diamond cubic Si [Fd-3m, #227], (C_Si + H_i) complex, charge 0, C3v symmetry, local vibrational mode: the 2nd highest of 4, a bend or wag of H across its bond to C, 2-fold degenerate
functional: r2SCAN
harmonic vibrational frequency: 947 1/cm
harmonic frequency calculated in the 64-atom host supercell with one k-point: 952 1/cm
harmonic LVM frequency (defect carbon as ¹³C instead of ¹²C): 944 1/cm